| formula | space group | system | functional | remark | result |
|---|---|---|---|---|---|
| trigonal lithium strontium germanate (Li$_2$SrGeO$_4$) | No. 152 | Li self-interstitial | DFT-r2SCAN | - | binding energy of one added Li atom -1.10 eV; voltage for one added Li atom -1.10 V; volume that one added Li atom takes up 9.0 Å³; change of the cell's net moment with one Li atom added 1 μB; voltage at which the first Li enters -1.10 V |
| cubic Mg$_2$Sn$_3$Se$_6$S$_2$ | No. 198 | Li interstitial defect | r2SCAN+rVV10 | may include the filling of a band | binding energy of one added Li atom 2.04 eV; voltage for one added Li atom 2.04 V |
| tetragonal NaLi$_3$GeO$_4$ | No. 88 | Li self-interstitial | DFT-r2SCAN | - | binding energy of one added Li atom -1.02 eV; volume that one added Li atom takes up 18.1 Å³; voltage for one added Li atom -1.02 V; change of the cell's net moment with one Li atom added 0.00 μB; voltage at which the first Li enters -1.02 V |
| monoclinic aluminium orthovanadate (AlVO$_4$) | No. 12 | Li interstitial defect | DFT-r2SCAN | - | binding energy of one added Li atom 2.04 eV; voltage for one added Li atom 2.04 V; volume that one added Li atom takes up 4.2 Å³; change of the cell's net moment with one Li atom added 1 μB |
| tetragonal Mg$_{25}$SnSe$_{27}$ (magnesium tin selenide) | No. 107 | Li interstitial defect | r2SCAN+rVV10 | may include the filling of a band | binding energy of one added Li atom 2.39 eV; voltage for one added Li atom 2.39 V |
| hexagonal V$_5$N$_6$ (vanadium nitride) | No. 193 | Li interstitial defect | DFT-r2SCAN | - | binding energy of one added Li atom 1.97 eV; voltage for one added Li atom 1.97 V; volume that one added Li atom takes up 3.4 Å³; change of the cell's net moment with one Li atom added 1.03 μB |